| Crystal | Symmetry | Case | Theory | Remark | Result | experiment |
|---|---|---|---|---|---|---|
| PtRb$_2$P$_2$ | Cmcm | - | HSE06 | - | theoretical E$_{gap}$ 0.00 eV | - |
| Hf$_2$NCl$_2$ | P$\bar{3}$m1 | - | PBEsol | - | theoretical E$_{gap}$ 0.00 eV | - |
| ZrAsS | P4/nmm | - | r2SCAN | - | enthalpy of formation -1.29 eV per atom | - |
| Pd$_7$Li$_4$Ge$_6$ | Im$\bar{3}$m | - | a learned potential, Reuss's bound at 300 K, on a structure that the potential relaxed and DFT didn't | - | Reuss bulk modulus at 300 K from a machine-learning interatomic potential 106.1 GPa | - |
| Li$_3$P$_2$ | Immm | - | PBEsol | - | net spin moment 0.00 μB/atom | - |
| tantalum dioxychloride | Cmcm | - | r2SCAN | - | enthalpy of formation -2.64 eV per atom | - |
| Ni$_3$Bi$_4$Se$_3$ | R$\bar{3}$m | - | r2SCAN | - | current spin polarization (I$_{maj}$ − I$_{min}$)/(I$_{maj}$ + I$_{min}$) 0.0 %; minimum plasma energy ħω_p over all directions 2.22 eV; ħω_p (largest principal component) 2.70 eV; ρλ product 36.4 10⁻¹⁶ Ω m²; best-axis ρλ product 30.9 10⁻¹⁶ Ω m²; product of bulk resistivity and mean free path along the least favourable axis 56.2 10⁻¹⁶ Ω m² | - |
| Hf$_5$Si$_3$N | I4/mcm | - | r²SCAN+rVV10 | - | ρ 10.82 g cm⁻³; energy relative to competing phases 123 meV atom⁻¹; atomization energy per atom 6.87 eV per atom; DOS at the Fermi level 0.48 per eV per atom | - |
| SbS$_3$F$_5$ | C2 | - | r2SCAN | - | enthalpy of formation -1.56 eV per atom | - |
| aluminium tantalate | Pbcn | - | r²SCAN+rVV10 | - | enthalpy of formation -3.27 eV per atom | - |
| PtCa$_4$O$_6$ | R$\bar{3}$c | - | r2SCAN | - | enthalpy of formation -2.58 eV per atom | - |
| Li$_2$SiN$_2$ | I$\bar{4}$2d | - | r2SCAN | - | ρ 2.53 g cm⁻³; atomization energy per atom 4.60 eV per atom | - |
| holmium thiophosphate | I4$_1$/acd | - | r²SCAN+rVV10 | 4f levels left out | theoretical E$_{gap}$ 2.56 eV | - |
| LuThO3I | P4/nmm | - | r2SCAN | - | electronic dielectric constant 4.58 | - |
| Ba$_2$GeSb$_4$S$_{10}$ | P4$_2$/mbc | - | r²SCAN+rVV10 | - | enthalpy of formation -0.92 eV per atom | - |
| ScGaO3 | R3c | - | r2SCAN | - | electronic dielectric constant 4.27; lowest zone-center optical phonon frequency 175 1/cm; ω$_{max}$(Γ) with LO–TO splitting 718 1/cm; average polar-mode frequency ⟨ω⟩ 314 1/cm | - |
| Zr5Bi3Se | P63/mcm | - | anisotropic Eliashberg theory in r²SCAN | - | Tc within anisotropic Migdal-Eliashberg theory at the r2SCAN level 1.5 K | - |
| potassium manganese chloride | Pm$\bar{3}$m | - | r²SCAN+U+rVV10 | - | enthalpy of formation -1.89 eV per atom | KMnCl3 (phase not stated): formation enthalpy -223.4 kcal/mol, or -1.938 eV/atom (298 K, solution calorimetry) |
| Be$_3$OsLiSi | R3m | - | PBEsol | - | V/N 9.9 A^3/atom | - |
| AlLiCs$_2$As$_2$ | Ibam | - | r²SCAN+rVV10, under hydrostatic pressure | - | B (hydrostatic compression) 24 GPa | - |
| L10 TiHg | P4/mmm | - | PBEsol | - | enthalpy of formation -0.13 eV per atom | - |
| Sc$_2$YLuO$_6$ | Pmc2$_1$ | temperature: 300 | Boltzmann equation in PET-MAD, on a structure that the potential relaxed and DFT didn't | - | ratio of coherences' conductivity κ$_C$ to total lattice thermal conductivity at 300 K (Boltzmann equation, machine-learned force field) 27 %; relative weight of the four-phonon channel in the scattering of phonons that carry heat, from MLIP-based Boltzmann transport at 300 K 7 %; Λ$_{50}$ at 300 K (phonon BTE, MLIP) 6.1 nm | - |
| Sillén-type BiBaO$_2$Br | - | - | HSE06 | - | theoretical min. direct gap 4.33 eV | - |
| TaRu3H | Pm-3m | - | r2SCAN | - | net spin moment 0.00 μB/atom | - |
| Heusler AlTiCu$_2$ | - | - | r2SCAN | - | √⟨v_F²⟩ 5.53 10⁵ m/s | - |
| CuCs$_2$GeBr$_2$Cl$_4$ | I4/mmm | spin polarisation off | r²SCAN+rVV10 | - | V/N 26.7 A^3/atom | - |
| CoSr$_2$O$_3$ | C2/m | - | r2SCAN | the magnetic order is undecided | net spin moment 0.33 μB/atom | - |
| Cs3SbSe3 | P213 | - | PBEsol | - | enthalpy of formation -0.96 eV per atom | - |
| Ni$_3$LiGe | R3m | - | PET-OMat | - | MLIP-predicted thermal pressure coefficient αK_T at 300 K 6.50 MPa/K | - |
| Nb$_3$Ta | Fm$\bar{3}$m | - | PBEsol | - | logarithmic average phonon frequency ω$_{log}$ 13.5 meV; clean-limit London penetration depth 32 nm; coherence length ξ of the defect-free superconductor 29 nm; superconducting gap variation over the Fermi surface 21 %; electron–phonon coupling constant times mean square phonon energy 311 meV² | - |
| Heusler Ru2TiGa | Fm-3m | - | isotropic Eliashberg theory in PBEsol | - | superconducting critical temperature T$_c$ from the isotropic Eliashberg equations 1.1 K | - |
| Co$_2$HgO$_4$ | Fd$\bar{3}$m | - | r²SCAN+U | - | net spin moment 0.00 μB/atom | - |